- Ba2HfTaO6 [P4/mmm]: PBEsol lowest zone-centre optic mode frequency (negative when imaginary) 84.74 cm^-1, ρab (phonon-limited, 300 K) 20.26 μΩ cm, phonon-limited resistivity along the c axis at room temperature 18.62 μΩ cm, λep 0.229, electron mean free path at room temperature 11.68 nm
- Sc2AlN3 [I4/mmm], +0.75% [001] uniaxial strain: PET-MAD-S 1.6 (machine-learned potential) lowest zone-centre optic mode frequency (negative when imaginary) 100.5 cm^-1
- rock-salt indium monotelluride, ε_biax = +2.4% in the (111) plane, all other strains zero: PBEsol lowest zone-centre optic mode frequency (negative when imaginary) 75.37 cm^-1
- Ag2PbS2Te [Imm2]: PET-OMat-S (machine-learned potential) lowest zone-centre optic mode frequency (negative when imaginary) 29.98 cm^-1